| formula | symmetry | system | method | DOS within ~0.4 eV of E_F [states/eV per atom] |
|---|---|---|---|---|
| Nb₃Se₄ | P6₃/m | Te on the Se site (6-fold site), 1 in 24 | GFN1-xTB (tight binding) | 0.995 |
| RuRh₂Al₃ | P4/mmm | neutral Al vacancy defect (14-fold site), 24-atom cell | TPSS | 0.507 |